Computed values

DFT-PBEsol predicts that Ru₂NbZr (Fm3̄m) has a ΔHf of -0.39 eV per atom. DFT-HSE06 gives Mo₃WNbTa (P2₁/m) an electronic DOS in a window of about ±0.4 eV centered on the Fermi energy of 0.420 states/eV per atom. DFT-r2SCAN predicts that the neutral Fe vacancy (site 3 of 4) in Co₅Fe₁₁ (P4/mmm) (32-atom cell, Fe-rich) has a ΔEf of 1.82 eV. sX-LDA gives the (112̄0) face of Cd₃Mg₂S₃Te₂ (R3m) (4.3 Å film) (remark: doubtful: it includes the strain energy of another functional's geometry) a specific surface energy of 0.35 J m⁻². DFT-r2SCAN gives the (110) face of NiIrScMg (F4̄3m) (4.4 Å film) a specific surface energy of 1.54 J m⁻². DFT-r2SCAN gives a neutral F vacancy (site 6 of 6) in BaVSnF6 (P1) (27-atom cell, from the pure elements) (remark: doubtful: it includes the strain energy of another functional's geometry) a ΔEf of 5.36 eV. DFT-HSE06 gives Hg at the Al position in AlScLa₂O₆ (P2₁/c) (1 in 4) a theoretical largest energy gap near the Fermi level of 3.612 eV, a theoretical E_LUMO − E_HOMO of 1.040 eV, a total spin moment per cell of 1 μ_B and a highest spin magnetic moment among all atomic sites of 0.294 μ_B. DFT-r2SCAN predicts that neutral Cu on the Al site in AlCu₃La₂ (P6₃/mmc) (36-atom cell) has a mean radial displacement of the defect's first coordination shell (positive outward) of -0.024 Å and a largest displacement of a host atom of 0.040 Å. HISS+SOC predicts that the (100) face of TlCs₂Cl₅ (I4mm) (19.3 Å film) has an electron affinity χ of 4.36 eV. PBEsol+DMFT gives Zn at the Mn position in AlMn (Pm3̄m) (1 in 16) a largest persistent d-electron local moment in the paramagnet of 2.697 μ_B and a largest instantaneous d-shell magnetic moment of 3.038 μ_B. DFT-r2SCAN gives Cr at the Ti position in cubic TiC (3.7% Cr) an electronic DOS in a window of about ±0.4 eV centered on the Fermi energy of 0.199 states/eV per atom. rVV10 predicts that S at the Se position (next to 3 Ta) in TaZrSe₄ (P3̄m1) (1 in 16) has a substitution energy E_sub of -0.53 eV. DFT-HSE06 predicts that neutral interstitial Ti in TiZr₂Mg (P4/mmm) (36-atom cell) has an electronic DOS in a window of about ±0.4 eV centered on the Fermi energy of 0.619 states/eV per atom. DFT-HSE06 predicts that a (010) film of CaMg2Cu2 (about 9 Å thick (on the ordered crystal's own axes), with Cd for the outermost Mg) (remark: doubtful) has an electronic DOS in a window of about ±0.2 eV centered on the Fermi energy of 0.410 states/eV per atom. DFT-r2SCAN predicts that Al₃RuTi₂ (P6₃/mmc) has an a of 5.109 Å, a unit-cell edge length c of 8.180 Å, a calculated density of 4.989 g/cm³, a mean distance to the closest neighbouring atom of 2.650 Å and a closest atom–atom distance of 2.527 Å. OFR2 gives neutral Al on the Sb site (8-fold site) in AlNb₂Sb₃ (P4̄m2) (24-atom cell, from the pure elements) (remark: doubtful: it includes the strain energy of another functional's geometry) a ΔEf of 0.05 eV.